DFT results

Al2NP (P3m1, #156), -1% biaxial strain in the (0001) plane | DFT (r2SCAN) (remark: without LO-TO splitting) | top optical phonon 666 cm⁻¹
Ni2GeSi (Pmn2_1, #31), -1% uniaxial strain along [010] | DFT (PBEsol) | lattice constant a 3.395 Å | lattice constant b 5.198 Å | lattice constant c 5.633 Å | density 7.286 g/cm³ | mean distance to the nearest neighbour 2.291 Å | shortest distance from Ge to its first shell of neighbours 2.328 Å
Cd2HgZnS4 (P3m1, #156) | GW (G₀W₀@PBE) | calculated band gap 1.21 eV
RuPd3Si8 (C2/m, #12), at 4.5 GPa | revTPSS | volume 15.0 Å³ per atom